Simulation summary

[r²SCAN with spin–orbit coupling] cubic CaH6IrNa (No. 216), p-type transport (remark: The holes are so heavy that they may hop rather than move in bands, which the calculation assumes): highest power factor over relaxation time (300 K) = 6.2 ×10¹⁰ W/(m K² s), highest power factor over relaxation time (600 K) = 4.3 ×10¹⁰ W/(m K² s), highest power factor over relaxation time (900 K) = 3.2 ×10¹⁰ W/(m K² s)